Calculations on the aqueous cleavage of the Si-H bond of SiH(SiH3)2-H (a cluster model of silicon) by OH⁻ (2 further explicit waters, etchant at 1 mol/L, associative path) with B3LYP-D4/C-PCM (remark: this method missed its lab check; rough, as its top isn't a saddle) yield a Gibbs free energy rise ΔG (25 °C, between the two barrier-defining points of ωB97M-V) of 77.9 kJ/mol. Calculations on the Σ15 (5-12)[11-2] symmetric tilt grain boundary in fluorite NiSi2 with PBEsol (remark: not checked against measurements) yield a work of separation of the interface of 2.30 J/m2. Calculations on gaseous FeCpH(CO)2 (name: dicarbonyl(cyclopentadienyl)hydridoiron) with B2GP-PLYP-D3(BJ)//ωB97X-D3(BJ) (remark: not checked against measurements) yield a vertical ionization energy of 8.32 eV and a first adiabatic ionization energy of 8.08 eV. With ωB97M-V//r2SCAN+rVV10, we obtain for Mo(NMe2)4 adsorbed on amorphous Si3N4 with 4.3 NH2 and 4.3 NH per nm² (not dissociated, surface concentration 0.86E14 cm-2) (remark: not checked against measurements; partly dissociated, with a bond stretched by over 18%; one small patch, and a learned potential made the glass; the surface is metastable, as it has a lower form; a bond of the surface opens) an adsorption energy, defined as E(adsorbate/surface) − E(surface) − E(free adsorbate) of -1.36 eV. Calculations on the dissociation of gaseous RuCl₂(CO)₄ into RuCl₂(CO)₃ and CO with B2GP-PLYP-D3(BJ)//ωB97X-D3(BJ) (remark: not checked against measurements) yield a D_0 of 1.21 eV. Calculations on Sc on the Al site (ScAl) in wurtzite AlN in No. 186 (charge 0, atom: Al with 4 N at 1.89 to 1.93 Å, 4.9 Å from the defect) with HSE06 ΔSCF on r2SCAN geometries (remark: such values missed their lab check, which had only other elements) yield a binding-energy shift of the Al 2p photoemission peak from its position in the defect-free material of 0.16 eV. Calculations on C on O's site next to interstitial H in α-Al2O3 in R-3c (in its lowest form at each charge) with DD-r2SCAN (remark: not checked against measurements) yield a (+/0) defect level above the top of the valence band of 3.39 eV, a rate of change with pressure of E<sub>T</sub> − E<sub>V</sub> for the (+1/0) level of -4 meV/GPa and a pressure coefficient of the depth of the (+1/0) charge transition level below the conduction band edge of 55 meV/GPa. With transition-state theory on rev-vdW-DF2//r2SCAN+rVV10, we obtain for the reaction [C5H13O2Si]* + Mo(NtBu)2(NMe2)2 → NMe2* + [C5H13O2Si]Mo(NtBu)2(NMe2)* (Mo(NtBu)2(NMe2)2 = bis(tert-butylimido)bis(dimethylamido)molybdenum) at a full inhibitor layer of trimethoxy(propyl)silane (bound by Si(nPr)(OMe)3 → SiC5H13O2* + CH2O* + ½ H2; 2.0 per nm²) on pristine Mo(110) (in-plane cell area 1.54 nm², pressure of the gas 10 Pa) (remark: not checked against measurements; from a constrained structure, not a true saddle; with estimated vibrations) a log k (base 10, k in s⁻¹) for the surface reaction from the adsorbed state at 250 °C of -19.6. Calculations on interstitial Li in h-BN in P63/mmc (with the pure elements as reservoirs) with rev-vdW-DF2 with HSE06 band edges (remark: a lower state may be missing; not checked against measurements) yield a formation energy with the Fermi level at midgap of 0.01 eV and a stable charge state q at midgap E<sub>F</sub> of 1 e. Calculations on the gas-phase dissociative electron attachment e⁻ + Ti(O)H → TiH + O⁻ with PBE0-D3(BJ)//ωB97X-D3(BJ) (remark: not checked against measurements) yield a thermochemical reaction threshold ΔE(0 K) of 5.38 eV. Calculations on Ru/Si-terminated RuSi(110) (CsCl structure) with one Si atom at a depth of 4.2 Å replaced by Hf with RPBE on rescaled rev-vdW-DF2 geometries (remark: the same calculation in rev-vdW-DF2 missed its lab check on pure metals) yield a substitution energy of Hf for Si relative to bulk Hf and bulk Si of -0.28 eV. With HSE06 on r2SCAN geometries, we obtain for an O atom (bonded to 3 In and 1 Zn; 2.91 Å from the defect) at interstitial H (charge -1; as H on metal; nearest metals In at 1.8 Å, In at 2.1 Å, Ga at 2.9 Å, In at 3.6 Å and In at 3.7 Å) in amorphous In-Ga-Zn oxide (In:Ga:Zn = 10:1:1) (remark: such values missed their lab check; a learned potential made the glass; usually not the lowest form at this charge) a ¹⁷O quadrupole coupling constant (C_Q) of 1.32 MHz. With CCSD(T)-corrected RPA+rSE//r2SCAN+rVV10, we obtain for NH<sub>3</sub> on alpha-cristobalite SiO<sub>2</sub>(101) bearing 4.9 surface OCH<sub>3</sub> groups per nm² (not dissociated, surface concentration 0.61E14 cm-2) (remark: not checked against measurements; distant slab atoms move, so it may depend on the cell's size; at best metastable, as a reacted form is lower in r2SCAN+rVV10) an adsorption energy, defined as E(adsorbate/surface) − E(surface) − E(free adsorbate) of -0.28 eV. Calculations on the etch step (*Si)2(*SiCl)SiCl + HF(g) → (*Si)2SiClF + *SiHCl (HF breaking the Si-Si dimer bond) on Si(100)-2×1 with the dangling bond of every dimer atom saturated by one Cl (supercell cross-section 1.18 nm²) with r2SCAN+rVV10 yield a change in outward dipole moment per cell from the initial surface to the transition state of 0.04 e Å, a Hirshfeld charge on the reacting F atom at the transition state of -0.07 e, a Hirshfeld charge on the reacting H atom at the transition state of 0.08 e and a dipole change Δμ per cell along the outward surface normal (adsorbed-product state minus starting surface) of -0.03 e Å. With r2SCAN+rVV10, we obtain for a top Cu atom (originally bonded to 4 Cl) carrying 2 PMe3 on CuCl<sub>2</sub>(001) slab (1.67 nm^2 surface supercell) (remark: a lower magnetic state may exist; a state may be metastable; a structure isn't fully relaxed; another spin state is close in energy; includes a change of distant moments; its electronic state is in doubt) a q<sub>Bader</sub>(Cu) of 0.70 e, a net Bader charge of all ligands of 0.78 e, a distance the Cu atom is displaced outwards of 2.72 Å, a bond length from the Cu atom to its nearest bonded surface atom of 2.32 Å and a no. of Cu-surface bonds left of 3. Calculations on an isolated pair of neutral Na and Kr atoms (lowest electronic state found, classical scattering by the repulsive part of the potential, by centre-of-mass energy) with scalar-relativistic Hartree-Fock (remark: not checked against measurements) yield a transport cross section at 100 eV of 3.38 Å², a transport cross section at 300 eV of 1.85 Å², a transport cross section at 1000 eV of 0.910 Å² and a transport cross section at 3000 eV of 0.409 Å². Calculations on the etch step CHF3(g) → CHF2 (on 1 Rh) + F (on 1 Rh) (CHF3 breaking its C-F bond) on pristine Rh(111) surface (0.99 nm^2 surface supercell) with r2SCAN+rVV10 (remark: r2SCAN+rVV10's magnetism here may be an artefact) yield a r(F-C) at the TS, bond broken of 2.33 Å and a lower bound for the TS imaginary mode (magnitude) of 112 cm-1. Calculations on the gas-phase dissociative electron attachment e⁻ + ZrMe3 → ZrMe2 + CH3⁻ with ωB97M-V//ωB97X-D3(BJ) (remark: not checked against measurements; a ground state's spin is unsure) yield a thermochemical reaction threshold ΔE(0 K) of 3.17 eV. Calculations on the [VO(O<sub>2</sub>)(OH)<sub>2</sub>]⁻ anion in water (roughly square pyramidal, singlet, ligand bound by 2 O; ligand, in any protonation state: peroxide) with B3LYP-D4/C-PCM with no outer waters yield a d(O–H) of the most positively charged hydrogen of 0.971 Å, a zero-point vibrational energy of 91.5 kJ/mol and a co-ordination number of the vanadium centre of 5. With RPBE on rescaled r2SCAN geometries, we obtain for interstitial Cl (Cl<sub>i</sub>) in OsAl in No. 221 (lowest-energy site, Cl coordinated by 2 Al and 4 Os, relative to gas-phase Cl<sub>2</sub>) (remark: not checked against measurements) a dissolution energy neglecting zero-point vibrations of 6.18 eV and a solution energy E<sub>sol</sub> with r²SCAN ZPE of 6.23 eV. Calculations on the Si atom adsorbed on the mixed Si–Ti termination of Mn<sub>5</sub>Si<sub>3</sub>-type Ti<sub>5</sub>Si<sub>3</sub>(10-10) (unreconstructed surface, lowest-energy termination) with PBEsol (remark: the same calculation in r2SCAN missed its lab check on pure metals' adatoms; a lower path may exist; a lower form of the defect may exist) yield a migration barrier perpendicular to [001] of 0.93 eV and an activation energy for diffusion perpendicular to [001] (formation + migration), stoichiometric crystal at 300 °C of 2.96 eV. With scalar-relativistic ωB97M-V, we obtain for an isolated pair of neutral Ni and Rh atoms (lowest electronic state found, classical scattering by the repulsive part of the potential, by centre-of-mass energy) (remark: not checked against measurements) a transport cross section at 100 eV of 3.84 Å², a transport cross section at 300 eV of 2.45 Å², a transport cross section at 1000 eV of 1.39 Å² and a transport cross section at 3000 eV of 0.760 Å². With ωB97X-D3(BJ), we obtain for the gas-phase reaction Si(CH3)2(N(CH3)2)2 + SiH(OSiH3)3 → Si(CH3)2(N(CH3)2)(Si(OSiH3)3) + HN(CH3)2 (second reactant: a molecular model of a hydride; surface modeled: silica) an activation entropy at 298 K and 1 bar relative to the separated reactants on the singlet surface of -200.0 J/(mol K) and a ΔZPE‡ (singlet, relative to separated reactants) of 14.6 kJ/mol. Calculations on W on the Si site (WSi) in 4H-SiC in No. 186 (ground-state structure at each charge state q) with HSE06 (remark: not checked against measurements) yield a defect relaxation volume in charge state +2 at E<sub>F</sub> = E<sub>VBM</sub> of 5.4 Å³, a relaxation volume in charge state +2 with the Fermi level at the conduction band minimum of 6.1 Å³, a ∂E^f/∂ε<sub>biax</sub>, (001) plane, tensile ε > 0, q = +2, E<sub>F</sub> = VBM of -253 meV/% and a strain derivative of the defect formation energy under uniaxial tension along [100], charge state +2, Fermi level at the VBM of -100 meV/%. With harmonic transition-state theory on RPBE//rev-vdW-DF2, we obtain for *Ti(NH<sub>2</sub>)F<sub>3</sub> → *Ti(NH<sub>2</sub>)F<sub>2</sub> + *F on the N/Ti-terminated TiN(100) facet a log10 of the forward rate constant in s⁻¹ at 200 °C of -5.3, a log10 of the forward rate constant in s⁻¹ at 300 °C of -2.0, a log10 of the forward rate constant in s⁻¹ at 400 °C of 0.3 and a 300 °C reverse rate constant per site at unit coverages, log10(k/s⁻¹) of 6.3. Calculations on the gas-phase reaction Bi(NHMe)3 → BiH(NHMe)2 + HN=CH2 with CCSD(T)//PBE0-D3(BJ) (remark: not checked against measurements) yield a ΔH‡ (298 K), one step of 185.3 kJ/mol. Calculations on the cleavage of the Si–Br bond in the SiH(SiH<sub>3</sub>)<sub>2</sub>–Br cluster model of halogen-etched silicon by HF<sub>2</sub>⁻ in aqueous solution (3 extra explicit H2O, [etchant] = 1 M, associative pathway) with ωB97M-V/SMD//B3LYP-D4 (remark: this method missed its lab check) yield a Gibbs free energy of association of the separated reactants into the reactant complex at 25 °C of 19.1 kJ/mol, a Gibbs free energy of the intermediate (adduct) relative to the separated reactants at 25 °C of -19.7 kJ/mol, a ΔG of TS2 vs. separated reactants (Si–Br cleavage, 25 °C) of 49.4 kJ/mol and a Gibbs free energy of the product complex relative to the separated reactants at 25 °C of -39.8 kJ/mol. With r2SCAN+rVV10//rev-vdW-DF2, we obtain for solid Ta(C2H6Te)Cl5 (C2H6Te has SMILES C[Te]C) (molecular crystal, space group Cmc21, 2 formula units per primitive cell) (remark: the same calculation in rev-vdW-DF2 missed its lab check on differences between like compounds) a static-lattice sublimation energy of 107.8 kJ/mol and a heat of sublimation at 298 K of 102.9 kJ/mol. With r2SCAN-D4//PBE0-D3(BJ), we obtain for the gas-phase reaction Zr(CH2SiMe3)(NMe2)3 → Zr(NMe2)3 + CH2SiMe3 (remark: not checked against measurements) an enthalpy of bond dissociation at 298 K of 296.4 kJ/mol. With r2SCAN+rVV10, we obtain for DMAC (AlMe2Cl) on bare IrO<sub>2</sub>(110) (not dissociated, surface concentration 0.83E14 cm-2) (remark: the thin slab distorts; at best metastable, as a reacted form is lower in r2SCAN+rVV10) a shortest adsorbate–surface Cl–Ir distance of 2.34 Å, a shortest adsorbate–surface Al–O distance of 1.81 Å and a largest Al-Cl bond length change upon adsorption of 0.298 Å. Calculations on F⁻-induced Si–Ge bond scission in the SiGe model cluster SiH(GeH<sub>3</sub>)<sub>2</sub>-GeH<sub>3</sub> in water (3 extra explicit H2O, [etchant] = 1 M, associative pathway) with ωB97M-V/SMD//B3LYP-D4 (remark: this method missed its lab check; no saddle was found, so a constrained structure stands in for it) yield an electronic energy of TS2 (Si-Ge bond cleavage) relative to the separated reactants of 18.9 kJ/mol. Calculations on the reactant complex of the gas-phase abstraction ZrF4 + SiH3 → ZrF3 + SiH3F (doublet) with ωB97M-V//ωB97X-D3(BJ) (remark: not checked against measurements) yield an enthalpy at 298 K with respect to the infinitely separated reactants of -8.8 kJ/mol.